First-principles data

r²SCAN+rVV10 run on TaVTe3 in C2/m finished: states at the Fermi level = 0.13 per eV per atom
r2SCAN run on CaPdGa6 in P4/mmm finished: states at the Fermi level = 0.26 per eV per atom
r2SCAN run on CaPtIn3 in I4mm, tetragonal finished: states at the Fermi level = 0.47 per eV per atom
r2SCAN run on Sc4CoIr2Zn in R-3m finished: states at the Fermi level = 0.38 per eV per atom
r2SCAN run on MgRh2Zn in P4/mmm, tetragonal finished: states at the Fermi level = 0.48 per eV per atom
r2SCAN run on CsCd2 in Imma, orthorhombic finished: states at the Fermi level = 0.67 per eV per atom
r2SCAN run on Pd5AgAu2 in Pbam, orthorhombic finished: states at the Fermi level = 0.70 per eV per atom
r2SCAN run on VFeCoZn in F-43m, cubic finished: states at the Fermi level = 0.40 per eV per atom